A free-standing 2D crystal of SnGeS3 (+2% in-plane biaxial strain) was studied in SCAN, where its ionization potential (IP) equals 6.09 eV.